First-principles data

## orthorhombic TiRhSi in No. 62
DFT-r2SCAN results
Si-site Vzz: 1.06 ×10²¹ V/m²
silicon electric field gradient (EFG) asymmetry parameter: 0.13

## triclinic AgGaCr₂O₈·2H₂O in No. 2
DFT-r2SCAN results
Ag-site Vzz: 7.77 ×10²¹ V/m²
silver electric field gradient (EFG) asymmetry parameter: 0.72
Ga-site Vzz: 0.77 ×10²¹ V/m²
gallium electric field gradient (EFG) asymmetry parameter: 0.77
absolute value of the nuclear quadrupole coupling constant of gallium: 3.17 MHz
Ga NQR frequency ν_NQR (highest line): 1.74 MHz

## Bi6SiTe10 in R-3m
r2SCAN+rVV10 results
Si-site Vzz: 0.122 ×10²¹ V/m²
silicon electric field gradient (EFG) asymmetry parameter: 0.00

## monoclinic C₅H₆O₂S₃Se in No. 14
r2SCAN+rVV10 results
Se-site Vzz: 45.4 ×10²¹ V/m²
selenium electric field gradient (EFG) asymmetry parameter: 0.99

## trigonal Co₇Ni₂ in No. 162
DFT-r2SCAN results
Ni-site Vzz: -0.27 ×10²¹ V/m²
nickel electric field gradient (EFG) asymmetry parameter: 0.00
absolute value of the nuclear quadrupole coupling constant of nickel: 1.06 MHz
Ni NQR frequency ν_NQR (highest line): 0.531 MHz

## Ba2Pd2Cu in C2/c
DFT-r2SCAN results
Ba-site Vzz: 10.4 ×10²¹ V/m²
barium electric field gradient (EFG) asymmetry parameter: 0.60
absolute value of the nuclear quadrupole coupling constant of barium: 59.3 MHz
Ba NQR frequency ν_NQR (highest line): 31.4 MHz
Pd-site Vzz: 13.2 ×10²¹ V/m²
palladium electric field gradient (EFG) asymmetry parameter: 0.77

## RbAgZrTe3 in P21/m
r2SCAN+rVV10 results
Rb-site Vzz: -1.80 ×10²¹ V/m²
rubidium electric field gradient (EFG) asymmetry parameter: 0.24
absolute value of the nuclear quadrupole coupling constant of rubidium: 5.80 MHz
Rb NQR frequency ν_NQR (highest line): 2.93 MHz
Ag-site Vzz: 0.91 ×10²¹ V/m²
silver electric field gradient (EFG) asymmetry parameter: 0.82

## Fr5Br4F in I4
r2SCAN+rVV10 results
Br-site Vzz: -1.47 ×10²¹ V/m²
bromine electric field gradient (EFG) asymmetry parameter: 0.66
absolute value of the nuclear quadrupole coupling constant of bromine: 11.0 MHz
Br NQR frequency ν_NQR (highest line): 5.88 MHz
F-site Vzz: 0.088 ×10²¹ V/m²
fluorine electric field gradient (EFG) asymmetry parameter: 0.00

## monoclinic C₅H₄CaN₂O₅ in No. 14
r2SCAN+rVV10 results
Ca-site Vzz: -3.13 ×10²¹ V/m²
calcium electric field gradient (EFG) asymmetry parameter: 0.50
absolute value of the nuclear quadrupole coupling constant of calcium: 3.09 MHz
Ca NQR frequency ν_NQR (highest line): 0.644 MHz

## tetragonal Ba₂UO₂N₂ in No. 139
DFT-r2SCAN results
O-site Vzz: -1.22 ×10²¹ V/m²
oxygen electric field gradient (EFG) asymmetry parameter: 0.00
absolute value of the nuclear quadrupole coupling constant of oxygen: 0.755 MHz
O NQR frequency ν_NQR (highest line): 0.226 MHz
N-site Vzz: -0.83 ×10²¹ V/m²
nitrogen electric field gradient (EFG) asymmetry parameter: 0.23

## AgTe2F11 in Ima2
DFT-r2SCAN results
Ag-site Vzz: 11.0 ×10²¹ V/m²
silver electric field gradient (EFG) asymmetry parameter: 0.21

## tetragonal Au₂InAl₃ in No. 115
DFT-r2SCAN results
In-site Vzz: -1.43 ×10²¹ V/m²
indium electric field gradient (EFG) asymmetry parameter: 0.00
absolute value of the nuclear quadrupole coupling constant of indium: 26.6 MHz
In NQR frequency ν_NQR (highest line): 4.43 MHz

## Hf4InN in P2/m
DFT-r2SCAN results
In-site Vzz: -8.90 ×10²¹ V/m²
indium electric field gradient (EFG) asymmetry parameter: 0.84
absolute value of the nuclear quadrupole coupling constant of indium: 166 MHz
In NQR frequency ν_NQR (highest line): 26.0 MHz
N-site Vzz: -1.92 ×10²¹ V/m²
nitrogen electric field gradient (EFG) asymmetry parameter: 0.33

## orthorhombic YScCo₂Al in No. 44
DFT-r2SCAN results
Y-site Vzz: -5.69 ×10²¹ V/m²
yttrium electric field gradient (EFG) asymmetry parameter: 0.82
Sc-site Vzz: -2.98 ×10²¹ V/m²
scandium electric field gradient (EFG) asymmetry parameter: 0.64
absolute value of the nuclear quadrupole coupling constant of scandium: 15.9 MHz
Sc NQR frequency ν_NQR (highest line): 3.25 MHz

## tetragonal MnInAlTe₄ in No. 82
r2SCAN+rVV10 results
Mn-site Vzz: -0.49 ×10²¹ V/m²
manganese electric field gradient (EFG) asymmetry parameter: 0.02
absolute value of the nuclear quadrupole coupling constant of manganese: 3.94 MHz
Mn NQR frequency ν_NQR (highest line): 1.18 MHz
In-site Vzz: -0.75 ×10²¹ V/m²
indium electric field gradient (EFG) asymmetry parameter: 0.07

## ScNi8In3 in P3m1
DFT-r2SCAN results
Sc-site Vzz: -0.78 ×10²¹ V/m²
scandium electric field gradient (EFG) asymmetry parameter: 0.00
absolute value of the nuclear quadrupole coupling constant of scandium: 4.15 MHz
Sc NQR frequency ν_NQR (highest line): 0.890 MHz

## SrIrZn2 in R3m
DFT-r2SCAN results
Sr-site Vzz: -8.62 ×10²¹ V/m²
strontium electric field gradient (EFG) asymmetry parameter: 0.00
absolute value of the nuclear quadrupole coupling constant of strontium: 63.5 MHz
Sr NQR frequency ν_NQR (highest line): 10.6 MHz

## cubic HfTiW₄ in No. 216
DFT-r2SCAN results
Hf-site Vzz: 0.00 ×10²¹ V/m²
Ti-site Vzz: 0.00 ×10²¹ V/m²
W-site Vzz: -12.9 ×10²¹ V/m²
tungsten electric field gradient (EFG) asymmetry parameter: 0.00

## hexagonal Zr₃Rh₂PtAl₃ in No. 189
DFT-r2SCAN results
Zr-site Vzz: 3.80 ×10²¹ V/m²
zirconium electric field gradient (EFG) asymmetry parameter: 0.61
absolute value of the nuclear quadrupole coupling constant of zirconium: 16.2 MHz
Zr NQR frequency ν_NQR (highest line): 4.56 MHz
Rh-site Vzz: 18.4 ×10²¹ V/m²
rhodium electric field gradient (EFG) asymmetry parameter: 0.00

## trigonal SrGeRuO₆ in No. 163
DFT-r2SCAN results
Sr-site Vzz: -5.01 ×10²¹ V/m²
strontium electric field gradient (EFG) asymmetry parameter: 0.99
absolute value of the nuclear quadrupole coupling constant of strontium: 37.0 MHz
Sr NQR frequency ν_NQR (highest line): 5.65 MHz
Ge-site Vzz: 6.55 ×10²¹ V/m²
germanium electric field gradient (EFG) asymmetry parameter: 0.88

## Er4Sb3 in I-43d
r2SCAN+rVV10 results
Sb-site Vzz: 7.95 ×10²¹ V/m²
antimony electric field gradient (EFG) asymmetry parameter: 0.00
absolute value of the nuclear quadrupole coupling constant of antimony: 104 MHz
Sb NQR frequency ν_NQR (highest line): 31.3 MHz

## triclinic Sr₂CoPdO₆ in No. 2
r2SCAN+U results
Sr-site Vzz: -2.94 ×10²¹ V/m²
strontium electric field gradient (EFG) asymmetry parameter: 0.43
absolute value of the nuclear quadrupole coupling constant of strontium: 21.7 MHz
Sr NQR frequency ν_NQR (highest line): 3.56 MHz
Co-site Vzz: 14.1 ×10²¹ V/m²
cobalt electric field gradient (EFG) asymmetry parameter: 0.13

## tetragonal NiRh₄CuIn₂ in No. 123
DFT-r2SCAN results
Ni-site Vzz: 1.68 ×10²¹ V/m²
nickel electric field gradient (EFG) asymmetry parameter: 0.00
absolute value of the nuclear quadrupole coupling constant of nickel: 6.60 MHz
Ni NQR frequency ν_NQR (highest line): 3.30 MHz
Rh-site Vzz: 1.91 ×10²¹ V/m²
rhodium electric field gradient (EFG) asymmetry parameter: 0.84

## triclinic LiAuI₃ in No. 2
r2SCAN+rVV10 results
Li-site Vzz: -0.023 ×10²¹ V/m²
lithium electric field gradient (EFG) asymmetry parameter: 0.62
absolute value of the nuclear quadrupole coupling constant of lithium: 0.022 MHz
Li NQR frequency ν_NQR (highest line): 0.012 MHz

## tetragonal KTl₂Cu₂F₇ in No. 139
r2SCAN+U results
Cu-site Vzz: 29.0 ×10²¹ V/m²
copper electric field gradient (EFG) asymmetry parameter: 0.00
absolute value of the nuclear quadrupole coupling constant of copper: 154 MHz
Cu NQR frequency ν_NQR (highest line): 77.1 MHz

## tetragonal BaCaRh₂Ge₂ in No. 99
r2SCAN+rVV10 results
Ba-site Vzz: -11.1 ×10²¹ V/m²
barium electric field gradient (EFG) asymmetry parameter: 0.00
absolute value of the nuclear quadrupole coupling constant of barium: 63.5 MHz
Ba NQR frequency ν_NQR (highest line): 31.7 MHz
Ca-site Vzz: -0.72 ×10²¹ V/m²
calcium electric field gradient (EFG) asymmetry parameter: 0.00

## orthorhombic La₃CO₂ in No. 71
DFT-r2SCAN results
C-site Vzz: 0.67 ×10²¹ V/m²
carbon electric field gradient (EFG) asymmetry parameter: 0.55
O-site Vzz: -0.21 ×10²¹ V/m²
oxygen electric field gradient (EFG) asymmetry parameter: 0.29
absolute value of the nuclear quadrupole coupling constant of oxygen: 0.129 MHz
O NQR frequency ν_NQR (highest line): 0.038 MHz

## tetragonal RaTc₂P₂ in No. 139
DFT-r2SCAN results
Ra-site Vzz: -31.5 ×10²¹ V/m²
radium electric field gradient (EFG) asymmetry parameter: 0.00
Tc-site Vzz: 9.92 ×10²¹ V/m²
technetium electric field gradient (EFG) asymmetry parameter: 0.00
absolute value of the nuclear quadrupole coupling constant of technetium: 30.9 MHz
Tc NQR frequency ν_NQR (highest line): 5.16 MHz

## tetragonal AgZn₂AlSe₄ in No. 121
DFT-r2SCAN results
Al-site Vzz: -0.65 ×10²¹ V/m²
aluminum electric field gradient (EFG) asymmetry parameter: 0.00
absolute value of the nuclear quadrupole coupling constant of aluminum: 2.32 MHz
Al NQR frequency ν_NQR (highest line): 0.696 MHz
Se-site Vzz: -10.2 ×10²¹ V/m²
selenium electric field gradient (EFG) asymmetry parameter: 0.28

## monoclinic Ge₂SiAs₃ in No. 12
r2SCAN+rVV10 results
Si-site Vzz: -0.82 ×10²¹ V/m²
silicon electric field gradient (EFG) asymmetry parameter: 0.52

## tetragonal CaMg₂Si₂ in No. 139
DFT-r2SCAN results
Ca-site Vzz: 0.40 ×10²¹ V/m²
calcium electric field gradient (EFG) asymmetry parameter: 0.00
absolute value of the nuclear quadrupole coupling constant of calcium: 0.396 MHz
Ca NQR frequency ν_NQR (highest line): 0.085 MHz
Mg-site Vzz: -0.40 ×10²¹ V/m²
magnesium electric field gradient (EFG) asymmetry parameter: 0.00

## Na3AlP3O9N in P213
DFT-r2SCAN results
N-site Vzz: -7.23 ×10²¹ V/m²
nitrogen electric field gradient (EFG) asymmetry parameter: 0.00
absolute value of the nuclear quadrupole coupling constant of nitrogen: 3.57 MHz
N NQR frequency ν_NQR (highest line): 2.68 MHz